First-principles data

When the cesium rubidium manganese fluoride Cs₂RbMn₂F₇ [I4/mmm, #139] is calculated with PBE+U, the lattice constant a is 4.361 Å and the unit-cell edge length c is 23.54 Å. We ran DFT (PBEsol) on the cadmium zinc tungsten oxide CdZnW₂O₈ [P2, #3] (-1% biaxial strain in the (001) plane) (remark: doubtful) and found that its hole eff. mass (directional harmonic avg.) is 1.069 m_e. We ran PET-OMAD-S (machine-learned potential) on Cd₅Ge₃H [I4/mcm, #140] and found that its mean atomic volume is 19.2 Å3/atom. We ran vdW-DF-C09 on the lead tin oxide PbSnO₂ [P4/nmm, #129] and found that its K_0 is 35 GPa.